Computed values

With optB86b-vdW on r²SCAN geometries, we obtain for K migration by the vacancy mechanism in AuAl2 [Fm-3m] (on Al's site, paired with a vacancy of Al) (remark: not checked against measurements; may not be converged with the cell's size) a solute-vacancy binding energy (positive if they attract) of 1.33 eV.
With PBEsol ΔSCF on r²SCAN geometries, we obtain for a Mg–Na defect pair (Mg$_{\mathrm{Cu}}$–Na$_{\mathrm{Cu}}$) in copper(I) oxide (Cu$_{2}$O) [Pn$\bar{3}$m, No. 224] (charge +1, atom: Cu with 2 O at 1.98 to 1.99 Å, 1 Cu at 2.37 Å and 1 Na at 2.57 Å, 2.6 Å from the defect) (remark: such values missed their lab check, which had only other elements) a core-level Cu 2p binding-energy shift (relative to the perfect crystal) of 0.27 eV.
Calculations on substitutional Pd on one Al site 4.0 Å below the Al-terminated Al$_{3}$Ta(110) surface with BEEF-vdW on rescaled rev-vdW-DF2 geometries (remark: the same calculation in rev-vdW-DF2 missed its lab check on pure metals) yield a substitution energy (Pd taken from solid Pd, Al returned to solid Al) of 0.47 eV.
With r²SCAN+rVV10 + harmonic transition-state theory on rescaled r²SCAN geometries and vibrations, we obtain for interstitial O (O$_{\mathrm{i}}$) diffusion in tantalum nitride (TaN) [P$\bar{6}$2m, No. 189] (kick-out of N by O en route, fastest direction within the (001) plane, 1 bar O$_{2}$, infinite dilution, compound formation suppressed) (remark: not checked against measurements; a lower path may have been missed; beyond the dilute limit, so only a formal value) a log10 of the permeability in atoms/(m s) (100 °C) of -16.4, a log10 of the permeability in atoms/(m s) (400 °C) of -0.8 and a log10 of the permeability in atoms/(m s) (800 °C) of 6.5.
Calculations on a single Os adatom on Rh(111) with transition-state theory on PBEsol (remark: the same calculation in r2SCAN+rVV10 missed its lab check on barriers; functionals disagree on its spin) yield a rate per path of hopping in the easiest direction (25 °C) of 1.1e+06 s⁻¹, a rate per path of hopping in the easiest direction (100 °C) of 2.1e+07 s⁻¹, a rate per path of hopping in the easiest direction (250 °C) of 6.4e+08 s⁻¹ and a rate per path of hopping in the easiest direction (400 °C) of 4.3e+09 s⁻¹.
Calculations on N2 adsorbed on Ru(0001) precovered with 1.3 dmpd per nm² (1.59 nm² cell, dmpd: 2,4-dimethylpentadienyl) with rev-vdW-DF2 (remark: this method missed its lab check on clean surfaces) yield an adsorption energy (negative if bound) of -0.74 eV.
Calculations on the band of the torsion of OH bonded to Hf (mixed with the motion of the slab's own bonds; one mode per cell) at the reacting site before the step O-H* + SiCl4 → O-SiCl3* + HCl on hydroxylated m-HfO$_{2}$($\bar{1}$11) with 2.3 terminal and 2.3 bridging OH groups per nm² (cell area 1.3 nm²) with r²SCAN+rVV10 (remark: less sure, as it couples to atoms that were held) yield a share of the named motion in the band of 63 %.
Calculations on vacancy-mediated Pt diffusion in IrAl [Pm$\bar{3}$m, No. 221] (Al-site substitutional–vacancy pair, vacancy also on the Al site) with DFT-r2SCAN (remark: not checked against measurements; the ideal crystal is unstable in this method; may not be converged with the cell's size) yield a solute-vacancy binding energy (positive if they attract) of -0.25 eV.
Calculations on the reaction O-GaCl2* + H2O → O-GaCl(OH)* + HCl (co-reactant's ligand exchange; following O-H* + GaCl3 → O-GaCl2* + HCl; the grafted Ga is bonded to one O and one OH of the surface) on hydroxylated wurtzite ZnO(0001) surface with a bridging OH density of 5.6 nm⁻² (1.08 nm² surface cell) with r²SCAN+rVV10 (remark: the polar slab has an unscreened field; the reference surface relaxed to a lower form) yield a zero-point correction to the adsorption energy before reaction of 0.08 eV and a zero-point correction to the reaction energy (from the separated reactants to the separated products) of -0.06 eV.
Calculations on a Cl atom (bonded to Al, and to Al of the surface; Cl-Al 2.39 Å, Cl-surface Al 2.24 Å) of intact adsorbed AlCl3 on (0001)-oriented AlN with three-quarters of a monolayer of fluorine atoms, referenced to the topmost aluminum layer (at a coverage of 1.00/nm²) with PBEsol ΔSCF on r²SCAN+rVV10 geometries (remark: its lab check passed, but had no case like this; the slab has an unscreened polarization field; partly dissociated, with a bond stretched by over 18%; the slab's own field lowers the top's lines by roughly 0.55 eV against the substrate's; at best metastable, as a reacted form is lower; a bond of the surface opens) yield a core-level Cl 2p3/2 binding energy (from the vacuum level of the adsorbate-free surface, calibrated to one measured line) of 205.67 eV.
With PBEsol (partly with r²SCAN force constants) + T-matrix, we obtain for Cd on the C site (Cd$_{\mathrm{C}}$) in 3C-silicon carbide [F$\bar{4}$3m, No. 216] (q = +1, 3 unpaired spins) (remark: not checked against measurements; the defect's scattering is probably a little low; a charged defect's resonance can depend on the cell's size; leaves out scattering by the defect's spin or reorientation; from a small supercell, whose images affect the defect strongly) a lowest resonant phonon-scattering frequency (sharp or broad, from the scattering phase shifts) of 2.1 THz.
Calculations on gaseous MoH(CH2CHCHCH2)2(SiHCl2) with ωB97X-D3(BJ) yield a dipole moment of 4.75 D.